Computed values

pristine (100) surface of TiN, reaction C4H7O* + H2 → butanal + H* at a full inhibitor layer of butanal (bound by butanal → C4H7O* + ½ H2; 5.6 per nm²), slab cell with a surface area of 1.78 nm²
functional: r2SCAN+rVV10
remark: this method missed its lab check on layers' densities and losses
activation barrier (from the adsorbed state): 0.85 eV
transition-state energy (relative to the separated reactants): 0.73 eV
reaction energy (from the separated reactants to the adsorbed products): 0.52 eV
reaction energy (from the separated reactants to the separated products): 1.76 eV
desorption energy of the gaseous product: 1.24 eV

OH-terminated hexagonal La2O3(0001) at a coverage of 10.0 OH nm⁻², reaction Ru(EtCp)2 → Ru(EtCp)* + EtCp* (Ru(EtCp)2 = bis(ethylcyclopentadienyl)ruthenium), slab cell with a surface area of 1.20 nm²
functional: rev-vdW-DF2//r2SCAN+rVV10
remark: not checked against measurements; the slab has a lower form; the surface has many forms, and lower ones may exist
reaction energy (from the separated reactants to the adsorbed products, with the surface annealed): 1.42 eV

4H-SiC(0001), with one OH on each top Si atom, reaction O-H* + Hf(OtBu)4 → O-Hf(OtBu)3* + tBuOH (Hf(OtBu)4 = tetrakis(tert-butoxo)hafnium), 1.80 nm² cell, gas at 10 Pa
functional: transition-state theory on HSE06-D3(BJ)//r2SCAN+rVV10
remark: r2SCAN+rVV10 missed its lab check on sticking probabilities; on the hexagonally stacked one of this polytype's two terraces
Arrhenius activation energy of the reaction from the adsorbed state (250 °C): 0.53 eV
log10 of the rate constant of the reaction from the adsorbed state in s⁻¹ (250 °C): 3.2
log10 of the reverse rate constant in s⁻¹ (250 °C): 3.4
log10 of the reaction probability per collision (250 °C): -8.6

bare Ru(0001) surface, reaction SiH(NMe2)3 → Si(NMe2)3* + H* (SiH(NMe2)3 = tris(dimethylamino)silane) at a full inhibitor layer of butanethiol (bound by BuSH → C4H9S* + ½ H2; 5.7 per nm²), cell footprint 1.57 nm², gas pressure set to 10 Pa
functional: transition-state theory on optB88-vdW//r2SCAN+rVV10
remark: not checked against measurements; from a constrained structure, not a true saddle; the inhibitors move aside, over an unknown barrier; with estimated vibrations
Arrhenius activation energy of the reaction from the adsorbed state (250 °C): 6.02 eV
log10 of the rate constant of the reaction from the adsorbed state in s⁻¹ (250 °C): -47.6
log10 of the reaction probability per collision (250 °C): -60.1